According to r²SCAN, Hg substituting for Al in Ti3Al [P63/mmc] (1 in 12) has a computed highest occupied to lowest unoccupied eigenvalue gap of 0.000 eV.